{"compound": "NiY2N2", "space_group": "I4/mmm, No. 139", "method": "MACE-MPA-0 (machine-learned potential)", "formation energy from the elements [eV/atom]": -1.31}
{"compound": "Mg4Se2IBr3", "space_group": "Cm", "method": "r2SCAN+D3(BJ)", "formation energy from the elements [eV/atom]": -1.66}
{"compound": "Bi2Sb3GaTe9", "space_group": "Cm, No. 8", "method": "SevenNet-l3i5 (machine-learned potential)", "remark": "doubtful: it includes the strain energy of another functional's geometry", "formation energy from the elements [eV/atom]": -0.17}
{"compound": "Ti2Al", "space_group": "Pnma", "method": "DFT (r2SCAN)", "formation energy from the elements [eV/atom]": -0.34}